Task: estimate the HSE06 result for the point defect Bi_Sn in C5Si4Sn [P3m1] (on 1 of 4 sublattice sites).
Answer: theoretical occupied-unoccupied gap 0.814 eV, net spin magnetization integrated over the cell 0.998 Bohr magnetons and maximum site-projected spin moment 0.279 Bohr magnetons